r²SCAN predicts that the 60 In atoms in amorphous In-Ga-Zn oxide (In:Ga:Zn = 10:1:1) (defect-free, quenched sample 2) (remark: such values missed their lab check, which had only other elements; a learned potential made the glass) has a mean size of the quadrupole coupling C_Q of ¹¹⁵In (over all) of 197 MHz, a mean size of the quadrupole coupling C_Q of ¹¹⁵In (over the 29 bonded to 5 O) of 211 MHz and a mean size of the quadrupole coupling C_Q of ¹¹⁵In (over the 28 bonded to 6 O) of 183 MHz.
HSE06 on r2SCAN geometries predicts that the 36 In atoms in amorphous multicomponent oxide with In, Ga and Zn cations in a mole ratio of 2:1:1 (defect-free quenched configuration #5) (remark: such values missed their lab check, which had only other elements; a learned potential made the glass) has a mean size of the quadrupole coupling C_Q of ¹¹⁵In (over all) of 211 MHz, a mean size of the quadrupole coupling C_Q of ¹¹⁵In (over the 4 bonded to 4 O) of 313 MHz, a mean size of the quadrupole coupling C_Q of ¹¹⁵In (over the 17 bonded to 5 O) of 212 MHz and a mean size of the quadrupole coupling C_Q of ¹¹⁵In (over the 15 bonded to 6 O) of 182 MHz.
LAK on r2SCAN geometries gives the 24 In atoms in low-density non-crystalline InGaZnO4 (mass density 5.24 g/cm³) (defect-free quenched configuration #8) (remark: such values missed their lab check, which had only other elements; a learned potential made the glass) a mean size of the quadrupole coupling C_Q of ¹¹⁵In (over all) of 213 MHz, a mean size of the quadrupole coupling C_Q of ¹¹⁵In (over the 15 bonded to 5 O) of 215 MHz and a mean size of the quadrupole coupling C_Q of ¹¹⁵In (over the 7 bonded to 6 O) of 206 MHz.
r²SCAN predicts that the 7 In atoms in amorphous multicomponent oxide with In, Ga and Zn cations in a mole ratio of 1:3:6 (defect-free quenched configuration #2) (remark: such values missed their lab check, which had only other elements; a learned potential made the glass) has a mean size of the quadrupole coupling C_Q of ¹¹⁵In (over all) of 188 MHz, a mean size of the quadrupole coupling C_Q of ¹¹⁵In (over the 3 bonded to 5 O) of 192 MHz and a mean size of the quadrupole coupling C_Q of ¹¹⁵In (over the 4 bonded to 6 O) of 185 MHz.
HSE06 on r2SCAN geometries gives the 28 In atoms in amorphous multicomponent oxide with In, Ga and Zn cations in a mole ratio of 2:2:1 (defect-free quenched configuration #6) (remark: such values missed their lab check, which had only other elements; a learned potential made the glass) a mean size of the quadrupole coupling C_Q of ¹¹⁵In (over all) of 231 MHz, a mean size of the quadrupole coupling C_Q of ¹¹⁵In (over the 18 bonded to 5 O) of 224 MHz and a mean size of the quadrupole coupling C_Q of ¹¹⁵In (over the 9 bonded to 6 O) of 243 MHz.
HSE06 on r2SCAN geometries gives the 18 In atoms in amorphous multicomponent oxide with In, Ga and Zn cations in a mole ratio of 1:1:2 (defect-free quenched configuration #4) (remark: such values missed their lab check, which had only other elements; a learned potential made the glass) a mean size of the quadrupole coupling C_Q of ¹¹⁵In (over all) of 212 MHz, a mean size of the quadrupole coupling C_Q of ¹¹⁵In (over the 7 bonded to 5 O) of 254 MHz and a mean size of the quadrupole coupling C_Q of ¹¹⁵In (over the 9 bonded to 6 O) of 183 MHz.